Simulation summary

According to PBE+D4, CdMgZn3O5 [Cm] has a hole effective mass (harmonic mean over directions) of 0.503 mₑ. At the r2SCAN+D3(BJ) level, a neutral Se interstitial in BiSeI [Pnma] (24-atom cell, from the pure elements) shows a defect formation enthalpy ΔHf of 1.45 eV.